Calculated properties

r²SCAN run on ScAlF6 (P312) finished: mean atomic volume = 11.5 Å³ per atom
r²SCAN run on CaOs3PtSb12 (R-3), (10-11) surface finished: surface energy γ = 1.10 J/m2
r²SCAN+rVV10 run on BaSrO2 (Fd-3m) finished: mean atomic volume = 18.9 Å³ per atom
r²SCAN+rVV10, for the best-conducting or the mean polarisation run on Si3C13 (P2) finished: photon energy at which the interband ε2 reaches 1 for the best-conducting or the mean polarization = 0.33 eV
G0W0@r²SCAN run on Mg2PbN (P63/mmc) finished: hot-electron lifetime at 2 eV (G0W0) = 8.0 fs, G0W0 electron inelastic scattering length at 2 eV = 11.7 nm, G0W0 electron inelastic scattering length at 5 eV = 2.0 nm, G0W0 hole lifetime at 2 eV = 5.8 fs, G0W0 hole inelastic mean free path at 2 eV = 2.9 nm
r²SCAN, harmonic run on Be10O7N2 (P3m1) finished: lowest optical phonon frequency ω_opt(Γ) in r2SCAN (< 0 if imaginary) = 111 cm^-1, ω_max(Γ) (r2SCAN, no LO-TO splitting) = 1128 cm^-1, lowest phonon frequency at cell-doubling wave vectors from r2SCAN (negative values denote imaginary modes) = 57 cm^-1, largest imaginary phonon frequency (r2SCAN, given as negative, 0 if none) = 0 cm^-1, max. phonon freq. (r2SCAN) = 1249 cm^-1, r²SCAN mean phonon frequency = 630 cm^-1
r²SCAN run on RuB (ruthenium monoboride) (P-6m2), (21-30) slab finished: surface energy γ = 3.11 J/m2
HSE06 run on NaBaTiNbO6 (R3m) finished: net magnetization = 0.00 μB per atom
r²SCAN run on MgAlSiP3 (C2221), temperature: 300 finished: κph ∥ c (300 K, BTE, r2SCAN) = 37.75 W/(m K)
r²SCAN run on RuSb2Te (P21/c) finished: enthalpy of formation = -0.32 eV atom⁻¹
r²SCAN run on GaVO4 (gallium vanadate) (Cmcm) finished: density ρ = 4.46 g/cc, decomposition energy (negative if stable) = -15 meV per atom, cohesive energy (E_coh) = 5.48 eV atom⁻¹
r²SCAN run on AgCuGeSe3 (Cc) finished: bulk elastic modulus = 59 GPa
a learned potential run on TlSe (Fm-3m) finished: energy of the lowest competing structure found in a search relative to this crystal (both relaxed with a machine-learning potential, not DFT) = -58 meV per atom
r²SCAN run on Pt5SiSb (P4/mmm), (102) surface, another cut finished: surface energy γ = 1.31 J/m2
r²SCAN+U run on FeVO3 (R-3) finished: largest atomic magnetic moment = 3.87 Bohr magnetons, saturation magnetization = 0.69 T, min(E_non-FM) − EFM = -182 meV per magnetic atom [lab value: FeVO3 (phase not stated): saturation moment per atom = 0.03 μB (4.2 K, at 11 kG, weak net moment, vibrating coil magnetometer)]
r²SCAN run on HfTaCN (P4/mmm) finished: bulk elastic modulus = 307 GPa
r²SCAN run on Zn2I5Cl (Pmma), (001) slab finished: surface energy γ = 0.03 J/m2
r²SCAN run on OsSi2S2 (P21/c), (10-1) slab finished: surface energy γ = 1.21 J/m2
a photodiode's simulation (drift-diffusion, with HSE06's gap and AMSET on r²SCAN's bands) run on SnSiO4 (Cmcm), wavelength: 248, thickness: 2000, diameter: 80, bias: 5, gap: HSE06, bands: semilocal finished: photodiode 3 dB bandwidth = 2.53 GHz, quantum efficiency η at λ = 248 nm = 88 %, bandwidth × quantum efficiency = 2.22 GHz, photocurrent density at saturation = 415.6 A/cm²
HSE06 run on LiBeSb (P63mc) finished: calculated band gap = 1.32 eV
r²SCAN run on Ti3Co2Cu2Sb4 (P-4m2) finished: enthalpy of formation = -0.45 eV atom⁻¹
r²SCAN run on stannite Cu2CdSiTe4 (I-42m) finished: mean atomic volume = 28.0 Å³ per atom
r²SCAN's bands fitted to HSE06's (with spin-orbit coupling) run on CuBO2 delafossite, temperature: 600, bands: hse06, doping: 21 finished: bandgap of the input band structure (HSE06 with spin-orbit coupling, negative if the bands overlap) = 2.94 eV
r²SCAN+rVV10 run on MgPd3O6 (Cmmm) finished: density ρ = 6.72 g/cc, decomposition energy (negative if stable) = -46 meV per atom, cohesive energy (E_coh) = 4.31 eV atom⁻¹